DFT results

r²SCAN run on amorphous In-Ga oxide (In:Ga = 2:1), Ga atom (bonded to 4 O; 2.80 Å from the defect) at interstitial H (charge -1; as a hydroxyl; nearest metals Ga at 2.4 Å, In at 2.6 Å, In at 2.6 Å, Ga at 2.8 Å and In at 2.9 Å) (remark: not checked against measurements; a learned potential made the glass; metals trap two of the electrons, and in HSE06 such forms are almost never as stable as charge +1; without the cell's charged background, about 0.2 eV higher per unit of positive charge; with the core hole its sign may differ) finished: Ga 1s binding energy shift in the initial-state approximation, relative to the Ga mean in the pristine film = 0.36 eV, initial-state ΔBE(Ga 1s) vs. the same atom without the defect = 0.12 eV
rev-vdW-DF2 run on reaction Ru(cymene)(tmm)* → Ru(CH2C(CH)CH2)(cymene)* + H* on Ru(0001), cymene: p-cymene, tmm: trimethylenemethane (remark: this method puts whole depositions too far uphill) finished: energy of reaction with all species adsorbed separately = -2.90 eV
HSE06 run on SiO2 on Si(001) (model 2), added N atom (bonded to 2 H at 1.00 to 1.01 Å and 1 Si at 1.72 Å; 0.4 Å into the amorphous SiO2 from the interface) at a regular Si-Si bond with added H and NH2 (charge 0; 0.4 Å into the Si from the interface) in a stack (remark: one small model of the interface) finished: ground-state intrinsic atomic orbital (IAO) charge on the nitrogen atom = -0.92 e
r2SCAN+rVV10 run on Ge-doped polar orthorhombic (Pca2_1) Hf0.5Zr0.5O2 with Ge on 3.12% of the cation sites and uncompensated vacancies on 3.12% of the O sites, stress-free, one quasi-random Zr16Hf15GeO62 cell, uniform polarization reversal with the polar and spacer layers swapping roles (remark: this method missed its lab check; another path to the same state is lower; real films switch at far lower fields) finished: intrinsic coercive field from the maximum slope of the switching path, forward = 15.9 MV/cm, backward-switching intrinsic Ec, from the steepest gradient of the energy–polarization path = 15.9 MV/cm
PBEsol run on CoPtO2 (space group R-3m), r2SCAN structure finished: mean Fermi velocity vF = 8.67 ×10⁵ m/s
r²SCAN run on a-InGaZnO (In:Ga:Zn = 4:1:1), In atom (with a share of the trapped electrons; neighbours O at 2.23, 2.31, 2.33, 2.33 and 2.41 Å; nearest metal In at 2.94 Å; 1.62 Å from the defect) at an O vacancy (charge 0; the missing O was bonded to 2 In and 1 Ga; nearest metals In at 1.6 Å, In at 1.8 Å, Ga at 2.8 Å, In at 3.2 Å and In at 3.9 Å) (remark: such values missed their lab check, which had only other elements; a learned potential made the glass; includes a lasting rearrangement of the glass; the sign means little, as η is near 1) finished: nuclear quadrupole interaction constant C_Q(¹¹⁵In) = 204 MHz, electric field gradient asymmetry parameter = 0.93
HSE06 run on bixbyite In2O3, Ni-for-In substitution, on the In site with 6 O neighbours at a mean 2.18 Å, net spin 1 μB at charge 0 and 2 μB at charge -1 finished: total mass-weighted distortion ΔQ (0/-1) = 2.32 amu^½ Å, peak atomic displacement for the 0/-1 charge-state pair = 0.20 Å
scalar-relativistic CCSD(T) run on free pair of neutral zirconium and thallium atoms, lowest electronic state found, classical scattering by the repulsive part of the potential, by centre-of-mass energy (remark: not checked against measurements; less sure, as one determinant describes the pair poorly) finished: transport cross-section σtr at E = 100 eV = 5.66 Å²
harmonic transition-state theory on r2SCAN+rVV10//rev-vdW-DF2 run on CO(ads) → C(ads) + O(ads) on Mo(110) (remark: the same calculation in rev-vdW-DF2 missed its lab check on barriers) finished: log10 of the forward rate constant in s⁻¹ at 200 °C = 3.1, log10 of the forward rate constant in s⁻¹ at 300 °C = 4.7, log10 of the forward rate constant in s⁻¹ at 400 °C = 5.8, base-10 logarithm of the per-site reverse rate constant in s⁻¹ at 300 °C and unit coverages = -11.0, log₁₀ of the surface reaction probability per collision from the gas phase at 300 °C = 0.0
r²SCAN run on chlorine substituted for aluminum at the (101)[010] symmetrical tilt grain boundary in theta-CuAl2, one solute atom per 0.92 nm² (remark: not checked against measurements; a lower structure of the clean boundary exists; the solute relaxes over 1 Å off that site) finished: minimum segregation energy over all sites, relative to a substitutional site in bulk CuAl2 (negative if bound) = -1.12 eV
RPBE//rev-vdW-DF2 run on cyclo[CH2CH2CH2CH2CH2]* → cyclo[CH2CH2CH2CH2CH]* + H* on Al/Ni-terminated NiAl(110) (remark: not checked against measurements) finished: energy of reaction with all species adsorbed separately = 1.05 eV
transition-state theory on r2SCAN+rVV10 run on methyl-terminated amorphous SiO2 with residual OH (2.8 Si-CH3 and 1.4 OH per nm²), a model of SiOCH, reaction Ru(tmm)(CO)3 → Ru(tmm)(CO)2* + CO (Ru(tmm)(CO)3 = tricarbonyl(trimethylenemethane)ruthenium) at a full inhibitor layer of (dimethylamino)dimethyl(3,3,3-trifluoropropyl)silane (bound by SiMe2(C2H4CF3)(NMe2) + H* → SiC5H10F3* + C2H7N; 0.7 per nm²), 1.45 nm² cell, gas at 10 Pa (remark: not checked against measurements; one patch of a glass that a learned potential made; the slab may have a lower form; with estimated vibrations) finished: log₁₀ of the net reaction rate per surface site (s⁻¹) at 150 °C, side reactions ignored = -17.5, log₁₀ of the net reaction rate per surface site (s⁻¹) at 250 °C, side reactions ignored = -14.3, log₁₀ of the net reaction rate per surface site (s⁻¹) at 350 °C, side reactions ignored = -12.1
DD-r2SCAN run on zinc-blende SiGe (space group F-43m), Ga on Si's site next to a vacancy of Si, an ordered alloy, net spin 1 μB at charge 0 and 0 μB at charge -1 (remark: the same atoms are lower as another defect; the spin is unsure; may be a broken-symmetry spin state; such values missed their lab check) finished: luminescence band width at 0 K for capture of an electron by the defect with charge 0 = 0.09 eV, PL band width W(0 K) for hole capture by the -1 state = 0.03 eV
r²SCAN run on C on O's site in a stack of monoclinic HfO2(001) between TaN(001) electrodes, 2.2 Å from the electrode's outer plane at interface 1, at a site bonded to 2 Hf + 1 Ta, 7.5×10¹³ per cm² (remark: one site in one model; not checked against measurements) finished: E_form at the electrode EF vs. graphite and molecular O2 = 5.13 eV
ωB97M-V//ωB97X-D3(BJ) run on the gas-phase dissociative electron attachment e⁻ + GeH2I2 → GeHI2⁻ + H (remark: not checked against measurements) finished: Eth (thermochemical, 0 K) = -0.07 eV
HSE06 run on zinc-blende AlAs, vacancy–H complex (V_As–H_i), in its lowest form at each charge (remark: not checked against measurements) finished: relaxation volume ΔV_rel of the +2 charge state, Fermi energy at the valence band edge = 8.4 Å3, relaxation volume ΔV_rel of the +2 charge state, Fermi energy at the conduction band edge = 1.7 Å3, linear strain dependence of the formation energy under in-plane biaxial tension on (001), defect charge +2, Fermi level pinned at the valence band edge = -41 meV/%, strain derivative of the defect formation energy for uniaxial stress along [110] (tensile strain positive), charge state +2, EF at the VBM, minimum over defect orientations = -26 meV/%, formation energy change per unit tensile strain under [110] uniaxial stress, highest value over orientations, q = +2, EF at the valence band maximum = -15 meV/%
ωB97M-V/SMD//B3LYP-D4 run on aqueous Si-O scission with F⁻ as the etching species (Si(OSiH3)2F-OSiH3 cluster for SiO2), 3 further explicit waters, etchant at 1 mol/L, associative path (remark: this method missed its lab check) finished: Gibbs energy ΔG at 25 °C of the third intermediate (an adduct) referenced to infinitely separated reactants = 54.4 kJ/mol, free energy of the Si–O bond-breaking transition state TS4 relative to the isolated reactants at 25 °C = 56.0 kJ/mol, Gibbs free energy of the product complex relative to the separated reactants at 25 °C = 14.6 kJ/mol
PBE0-D3(BJ)//ωB97X-D3(BJ) run on gas-phase dissociative electron attachment e⁻ + Pd(allyl)H → Pd(allyl) + H⁻ (remark: not checked against measurements) finished: Eth (thermochemical, 0 K) = 2.07 eV
HSE06 run on MgO (space group No. 225), Os-for-Mg substitution, in its lowest form at each charge (remark: not checked against measurements) finished: elastic dipole P at charge 0, with Pij = P δij (positive for expansion of the host) = 1.9 eV
LC-ωPBE-D3(BJ)/SMD//B3LYP-D4 with no outer waters run on aqueous half-reaction [MoO2F2(H2O)2] + H⁺ + e⁻ ⇌ [MoOF2(OH)(H2O)2] (remark: the same calculation in ωB97M-V/SMD missed its lab check; the method's mean absolute error on like measurements is 0.44 V; a structure keeps a stray imaginary mode) finished: standard potential E° vs. SHE = 0.31 V
PW6B95-D3(BJ)//ωB97X-D3(BJ) run on the gas-phase oxidative addition Ir(acac)(CO) + SiH4 → IrH(SiH3)(acac)(CO), acac: acetylacetonate (remark: the same calculation in ωB97M-V missed its lab check on transition metals' reaction enthalpies) finished: enthalpy change of the reaction at 298 K = -238.1 kJ/mol
r²SCAN run on a-InGaZnO (In:Ga:Zn = 1:3:2), O atom (bonded to 1 In and 2 Ga; 2.81 Å from the defect) at interstitial H (charge -1; as a hydroxyl; nearest metals Ga at 2.4 Å, Zn at 2.5 Å, In at 3.1 Å, Ga at 3.4 Å and Zn at 3.7 Å) (remark: such values missed their lab check; a learned potential made the glass; it may ionize in a larger cell; metals trap two of the electrons, and in HSE06 such forms are almost never as stable as charge +1) finished: ¹⁷O quadrupole coupling C_Q (eQV_zz/h) = 4.29 MHz, electric field gradient asymmetry parameter = 0.38
PBEsol run on polar o-ZrO2 with 6.25% of the cations replaced by Cr and 1.56% of the O sites left vacant as compensation, stress-free, one quasi-random Zr30Cr2O63 cell, single domain, axis 1 the long one and 3 along the polarization as counted from fluorite (remark: not checked against measurements) finished: elastic tensor component C44 = 76 GPa, elastic tensor component C55 = 69 GPa, elastic tensor component C66 = 111 GPa
r2SCAN-D4//ωB97X-D3(BJ) run on gaseous Mo(C2H4)⁻, quartet, anion of: (ethylene)molybdenum (remark: a ground state's spin is unsure) finished: Eel(S = 5/2) − Eel(S = 3/2) = -0.06 eV